Simulation summary

| Crystal | Symmetry | Theory | Result |
|---|---|---|---|
| CsIF2 | P63/mmc | vdW-DF3-opt1 | mh* (harmonic average over directions) 1.774 m_0 |
| Po3TeSe8 | C2 | HSE06+D3(BJ) | mh* (harmonic average over directions) 0.226 m_0; highest Gamma-point phonon wavenumber of the calculated cell 220.2 cm-1; enthalpy of mixing ΔH_mix from the C2 end members TeSe2 and PoSe2 4.138 meV per atom |